Al3Sc (Pm-3m), Cr migration by the vacancy mechanism, on Al's site, paired with a vacancy of Al; r2SCAN (remark: this method missed its lab check); activation energy of diffusion at a fixed vacancy concentration 1.23 eV